bare Co(0001) surface, surface Co atom (bonded to 9 Co, and to O of the adsorbate; 0.1 Å above the adsorbate-free surface's top heavy atom; one of 2 alike) beside the adsorbed product of the step OH* → O* + H* (earlier: OH is adsorbed alone), at a coverage of 1.19/nm²
functional: r²SCAN ΔSCF on r²SCAN+rVV10 geometries
remark: its calibration, in a metal, may not carry over; the product may have lower forms; about the mean of a spin-split line
BE(Co 2p3/2) relative to the Fermi edge with single-line experimental calibration: 778.47 eV